{"compound": "Pb₂FeLiO₆", "space_group": "R3", "system": "neutral Pb_Fe, cell size N_atoms = 40", "method": "PBEsol", "density of states within about 0.4 eV of the Fermi level [states/eV per atom]": 0.253, "spin polarisation near the Fermi level [%]": -51.30, "net spin moment of the cell [μB]": 3.507, "largest spin moment on one atom [μB]": 1.262}
{"compound": "Sn₄Ir₄In₂Ba", "space_group": "I-42m", "system": "Pb_Sn, substituted fraction x = 1/12", "method": "MS1", "remark": "doubtful: it includes the strain energy of another functional's geometry", "substitution energy [eV]": 0.8}
{"compound": "ScGe2TaO8", "space_group": "I-4", "system": "W substituting for Ta, 1 in 4", "method": "PBEsol", "net spin moment of the cell [μB]": 1, "largest spin moment on one atom [μB]": 0.543}
{"compound": "Al₅Ba₅P", "space_group": "P-6m2", "system": "Y_Ba (9-fold site), substituted fraction x = 1/15", "method": "HSE06", "remark": "doubtful: it includes the strain energy of another functional's geometry", "substitution energy [eV]": 0.4}